Formula	Symmetry	Theory	E_form [eV per atom]
BaCo(CO₃)F₂	P6₃	r2SCAN+U	-2.52
Ti₆NiPd₅	C2/m	r²SCAN	-0.50
CsIn3	I-4m2	r²SCAN	-0.28
(NH₄)₂PaF₇	P2₁/c	r2SCAN+rVV10	-2.05